Simulation summary

r²SCAN+U run on Ni0.375Zn0.625WO4 [P2/c], random alloy finished: mean nearest-neighbour Ni–O distance = 2.07 Å, mean nearest-neighbour Zn–O distance = 2.10 Å
HSE06 run on zinc-blende Si0.5Ge0.5, Sb_{Si}–V_{Ge} center, an ordered alloy (remark: Sb_Si–v_Ge(-2) can rearrange into a lower defect; Sb_Si–v_Ge can rearrange into a lower defect; shallow levels aren't counted) finished: minimum stable defect charge q = -2 e
HSE06 run on KMgP3O9 [P-6c2], C_{O} defect, site 12l at 0.07 0.41 0.12 finished: acceptor ionization energy (0/-) = 3.27 eV, (0/-) level's depth below the conduction band minimum = 3.75 eV, (-/2-) level relative to the valence band maximum = 3.95 eV, (-/2-) level's depth below the conduction band minimum = 3.07 eV
r²SCAN+U+rVV10 run on CsNiCl3 [P63/mmc], (21-30) surface plane, terminated by Cl over Cl, Cs and Cl, from the bulk band edges finished: EA = 3.59 eV
HSE06 run on baddeleyite-type HfO2, N_{O}–S_{O} center (remark: a level of N_O–S_O may be missing) finished: (+/-) level relative to the valence band maximum = 2.92 eV, (+/-) level's depth below the conduction band minimum = 2.77 eV
r²SCAN+U run on Nd4Ni3O8 [I4/mmm], (101) surface plane, terminated by NiO over NiO and O, from the bulk band edges (remark: 4f levels left out) finished: EA = 3.60 eV
r²SCAN+rVV10 on a learned potential's paths run on Ag2MgSiTe4 [I-42m], vacancy-mediated silver self-diffusion, ion charge: 1, path: the easiest finished: migration barrier Em = 0.63 eV
r²SCAN run on ReAl12 [Im-3], (211) surface plane, terminated by a half-occupied layer of Al over Al finished: γ_surf = 1.29 J/m²